DFT results

| Compound | Space group | System | Theory | Volume [Å³ per atom] |
|---|---|---|---|---|
| InAlBi$_{2}$ | R3m | (0001) in-plane biaxial strain of +1.6% | PBEsol | 35.5 |